{"compound": "SiH3Cl(ad) → SiH3(ad) + Cl(ad) on Ni/Si-terminated NiSi(111) precovered with 2.6 × 10¹⁴ Si atoms/cm²", "system": "cell cross-section 1.16 nm^2", "method": "harmonic transition-state theory on rev-vdW-DF2", "remark": "this method missed its lab check on clean surfaces' barriers; the path may rise further; only an estimate, as no saddle converged", "log10 of the forward rate coefficient in s⁻¹ at 200 °C": 6.3, "log10 of the forward rate coefficient in s⁻¹ at 300 °C": 7.1, "log10 of the forward rate coefficient in s⁻¹ at 400 °C": 7.7, "log₁₀(k_−1/s⁻¹), reverse step, per site with θ = 1 for each reacting adsorbate, T = 300 °C": 0.7, "log10 of the reaction probability per gas-surface collision at 300 °C": -5.2}